Calculated properties

MnC6O6N2H6S2F6 in #2 by r²SCAN+U+rVV10 and HSE06 => strongest infrared line 1194 cm-1, strongest infrared line's intensity 1988 km/mol, total infrared intensity 7496 km/mol, highest polar longitudinal frequency 3148 cm-1
Sc2Zr8O19 in P-4m2 by r2SCAN => strongest infrared line 301 cm-1, strongest infrared line's intensity 8154 km/mol, total infrared intensity 36430 km/mol, highest polar longitudinal frequency 738 cm-1
W2SeS3 in #6 by r²SCAN+rVV10 and r²SCAN => strongest infrared line 367 cm-1, strongest infrared line's intensity 8.02 km/mol, total infrared intensity 30.2 km/mol, highest polar longitudinal frequency 429 cm-1
LiPr2OsO6 in #14 by r²SCAN and HSE06 => strongest infrared line 308 cm-1, strongest infrared line's intensity 1098 km/mol, total infrared intensity 9041 km/mol, highest polar longitudinal frequency 689 cm-1
palladium phosphide sulfide (PdPS) in #60 by r²SCAN+rVV10 and r²SCAN => strongest infrared line 482 cm-1, strongest infrared line's intensity 116 km/mol, total infrared intensity 497 km/mol, highest polar longitudinal frequency 491 cm-1
Rb4In2S5 in #2 by r²SCAN+rVV10 and r²SCAN => strongest infrared line 338 cm-1, strongest infrared line's intensity 389 km/mol, total infrared intensity 2260 km/mol, highest polar longitudinal frequency 367 cm-1
alumotantite (aluminium tantalate) by r2SCAN => strongest infrared line 437 cm-1, strongest infrared line's intensity 1106 km/mol, total infrared intensity 8193 km/mol, highest polar longitudinal frequency 867 cm-1
Y3MnAlS7 in #173 by r²SCAN and HSE06 => strongest infrared line 197 cm-1, strongest infrared line's intensity 1278 km/mol, total infrared intensity 6511 km/mol, highest polar longitudinal frequency 499 cm-1